Calculated properties

compound; system; theory; remark; result
SiHCl3 on a TiN(111) slab whose next N layer is fully exchanged for O; molecular adsorption, coverage 1.08 nm⁻²; r²SCAN+rVV10; an idealized termination; "net charge of the adsorbed species by Bader partitioning 0.02 e; adsorbate-induced work-function shift, Δφ -0.32 eV"
acetone adsorbed on fluorinated monoclinic HfO2(-111), with 18.3 F per nm²; coverage 0.76 per nm², intact; r²SCAN+rVV10; "the surface is metastable, as it has a lower form; a bond of the surface opens"; "net charge of the adsorbed species by Bader partitioning 0.12 e; vacuum energy level shift on adsorption -0.99 eV"
Zn(C2H5)2F adsorbed on W(110); -; rev-vdW-DF2; "an adsorbate has partly split; some starts fell apart, so it may be short-lived"; "net charge of the adsorbed species by Bader analysis -0.81 e; Δφ on adsorption at 1.14 nm² per adsorbate -0.36 eV; highest harmonic vibrational frequency of the adsorbate 3001 cm-1"
AsH3 on clean Ru(0001); molecular adsorption, coverage 0.99 nm⁻²; r²SCAN+rVV10; at best metastable, as a reacted form is lower in r2SCAN+rVV10; "net charge of the adsorbed species by Bader partitioning 0.17 e; adsorbate-induced work-function shift, Δφ -0.65 eV"
atomic Al adsorbed on Mo(321); -; rev-vdW-DF2; -; "net charge of the adsorbed species by Bader analysis 0.44 e; Δφ on adsorption at 1.11 nm² per adsorbate 0.02 eV; highest harmonic vibrational frequency of the adsorbate 265 cm-1"
acetylacetone (enol) adsorbed on fluorinated monoclinic ZrO2(-111), with 18.0 F per nm²; coverage 0.75 per nm², intact; r²SCAN+rVV10; "the surface is metastable, as it has a lower form; a bond of the surface opens"; "net charge of the adsorbed species by Bader partitioning 0.17 e; vacuum energy level shift on adsorption -1.31 eV"
c-CH2CH2CHCHCH/Ni(111); -; rev-vdW-DF2; -; "net charge of the adsorbed species by Bader analysis -0.19 e; Δφ on adsorption at 0.85 nm² per adsorbate -1.05 eV; highest harmonic vibrational frequency of the adsorbate 3034 cm-1"
SiH3SiH2SiH2 adsorbed on Si-terminated C54-TiSi2(111) precovered with 8.8 Si per nm²; 1.36 nm² cell; rev-vdW-DF2; -; "net charge of the adsorbed species by Bader analysis 0.19 e; ΔWF on adsorption -0.25 eV; highest harmonic vibrational frequency of the adsorbate 2158 cm-1"
Ti(cyclo[CCHCHCHCH])(N(CH3)2)3 adsorbed on Si-terminated TiSi(210) (axes b < c < a); -; rev-vdW-DF2; -; "net charge of the adsorbed species by Bader analysis -0.93 e; Δφ on adsorption at 1.95 nm² per adsorbate -0.91 eV; highest harmonic vibrational frequency of the adsorbate 3141 cm-1"
cyclo[CH2CH2CH2CHCHCH] adsorbed on Ir(111); -; rev-vdW-DF2; -; "net charge of the adsorbed species by Bader analysis 0.01 e; Δφ on adsorption at 1.03 nm² per adsorbate -1.22 eV; highest harmonic vibrational frequency of the adsorbate 2998 cm-1"
acetylacetone (enol) adsorbed on bare α-MoO3(010); coverage 0.77 per nm², intact; r²SCAN+rVV10; -; "net charge of the adsorbed species by Bader partitioning 0.03 e; vacuum energy level shift on adsorption -0.85 eV"
Cu(CH3N(CH3)CH2C(CH3)O)(dmap) adsorbed on Cu(111); dmap: 1-dimethylamino-2-propoxide; rev-vdW-DF2; -; "net charge of the adsorbed species by Bader analysis -0.22 e; Δφ on adsorption at 1.41 nm² per adsorbate -1.61 eV; highest harmonic vibrational frequency of the adsorbate 3077 cm-1"
SiHOCH(CH2N(CH3)2)(CH3) adsorbed on Ni/Si-terminated NiSi(010) (axes b < a < c); -; rev-vdW-DF2; -; "net charge of the adsorbed species by Bader analysis -0.04 e; Δφ on adsorption at 1.16 nm² per adsorbate -1.11 eV; highest harmonic vibrational frequency of the adsorbate 3068 cm-1"
Co(cyclo[C(CHCH3)CHCHCHCH])(EtCp) adsorbed on Al/Co-terminated CoAl(110); -; rev-vdW-DF2; -; "net charge of the adsorbed species by Bader analysis -1.79 e; Δφ on adsorption at 1.6 nm² per adsorbate -1.09 eV; highest harmonic vibrational frequency of the adsorbate 3109 cm-1"
Al(acac)3 adsorbed on α-cristobalite SiO2(101) with 4.9 single silanols per nm²; coverage 0.61 per nm², intact; r²SCAN+rVV10; -; "net charge of the adsorbed species by Bader partitioning 0.07 e; vacuum energy level shift on adsorption -0.83 eV"
adsorbed SiH2Cl2 on unpassivated Ge(100) with a p(2×2) buckled-dimer reconstruction; molecular adsorption, coverage 0.78 nm⁻²; r²SCAN+rVV10; at best metastable, as a reacted form is lower in r2SCAN+rVV10; "net charge of the adsorbed species by Bader partitioning -0.02 e; vacuum energy level shift on adsorption -0.13 eV"
Mo(PF3)2 on Si-terminated h-MoSi2(10-11); -; rev-vdW-DF2; -; "net charge of the adsorbed species by Bader analysis 0.01 e; Δφ on adsorption at 1.07 nm² per adsorbate 0.35 eV; highest harmonic vibrational frequency of the adsorbate 838 cm-1"
Sn(NMe2)4 adsorbed on bare Si(100), with buckled dimers (p(2×2)); molecular adsorption, coverage 0.85 nm⁻²; r²SCAN+rVV10; at best metastable, as a reacted form is lower in r2SCAN+rVV10; "net charge of the adsorbed species by Bader partitioning -0.17 e; vacuum energy level shift on adsorption -1.15 eV"
HCl adsorbed on hydroxylated wurtzite ZnO(10-10), with 3.0 terminal OH, 3.0 bridging OH and 3.0 H2O per nm²; coverage 0.75 per nm², intact; r²SCAN+rVV10; at best metastable, as a reacted form is lower in r2SCAN+rVV10; "net charge of the adsorbed species by Bader partitioning -0.05 e; vacuum energy level shift on adsorption 0.30 eV"
atomic Cl adsorbed on hydroxylated α-Al2O3(0001), with 15.3 bridging OH per nm²; surface coverage 0.73 /nm²; r²SCAN+rVV10; -; "net charge of the adsorbed species by Bader partitioning -0.33 e; vacuum energy level shift on adsorption 0.58 eV; absolute value of the Hirshfeld magnetic moment on the adsorbate 0.60 Bohr magnetons"
PF2 adsorbed on Rh(111); -; rev-vdW-DF2; -; "net charge of the adsorbed species by Bader analysis 0.08 e; Δφ on adsorption at 1.01 nm² per adsorbate 0.19 eV; highest harmonic vibrational frequency of the adsorbate 801 cm-1"
SiN on CsCl-structured RuSi(110), mixed Ru/Si termination; -; rev-vdW-DF2; -; "net charge of the adsorbed species by Bader analysis -0.93 e; Δφ on adsorption at 0.97 nm² per adsorbate -0.13 eV; highest harmonic vibrational frequency of the adsorbate 947 cm-1"
Hf(NMe2)4 adsorbed on Si0.5Ge0.5(100)-(2×1), with one H on each dimer atom; molecular adsorption, coverage 0.82 nm⁻²; r²SCAN+rVV10; one random arrangement of the alloy; "net charge of the adsorbed species by Bader partitioning 0.00 e; vacuum energy level shift on adsorption -0.25 eV"
TiCl4 adsorbate on a GaAs(100)-(2×2) slab ending in As dimers that each hold one H atom; molecular adsorption, coverage 0.78 nm⁻²; r²SCAN+rVV10; -; "net charge of the adsorbed species by Bader partitioning -0.33 e; vacuum energy level shift on adsorption 0.72 eV"